Simulation summary

Pb2TeS [P-4m2] was studied in PW91 (remark: doubtful: the gap is so narrow that the bands may be inverted), where its effective mass of electrons equals 0.40 m0.
Within PET-MAD-S 1.6 (machine-learned potential), Zn3K2N2Te [P6/mmm] (at 1.5 GPa) is found to have a volume of 24.4 Å3/atom.
the cadmium zinc sulfide CdZnS2 [P3m1] (+2% biaxial strain in the (10-10) plane) was studied in DFT (PBEsol), where its length of lattice vector c equals 19.99 Å, its ρ_calc equals 4.491 g cm⁻³, its average nearest-neighbor distance equals 2.399 Å, its minimum distance from Cd to its nearest neighbors equals 2.500 Å, its distance from Cd to its farthest first-shell neighbor equals 2.541 Å and its ε⊥ (normal to the (10-10) plane) equals -1.963 %.
Within MACE-MPA-0 (machine-learned potential), Al2In4P3Sb3 [P3m1] (remark: without LO-TO splitting) is found to have a maximum zone-center phonon frequency (no LO-TO splitting) of 399 cm⁻¹.
the manganese cobalt zinc antimonide Mn3Co6Zn2Sb [P-3m1] was studied in PET-OMat-S (machine-learned potential), where its volume equals 12.1 Å3/atom.
LiAsSe2 [Cm] was studied in DFT-LDA, where its ΔEf equals -0.58 eV/atom.
Within PET-OMAD-S (machine-learned potential), the molybdenum cobalt silicide MoCoSi [Amm2] (+1.5% uniaxial strain along [001], other dimensions held) is found to have a total energy per atom referenced to zero strain of 3.563 meV per atom and a σ (uniaxial, tension positive) of 6.177 GPa.
the indium aluminum phosphide InAlP2 [P-4m2] was studied in r2SCAN meta-GGA, where its volume equals 23.0 Å3/atom.
A 2D slab of GeBi2SeTe3 was studied in DFT (PBE) (remark: doubtful), where its EA equals 5.24 eV.
Within rVV10, PbMnCl6 [Pmma] is found to have a largest local spin magnetic moment μ_spin of 3.589 Bohr magnetons.
Within PW91, Al2AsSb [P3m1] is found to have an effective mass of electrons of 0.10 m0.
Within PBE+D3(BJ), tetradymite-type Sb2SeTe2 (+2.25% uniaxial strain along [11-20]) is found to have a total energy per atom referenced to zero strain of 2.625 meV per atom and a σ (uniaxial, tension positive) of 1.256 GPa.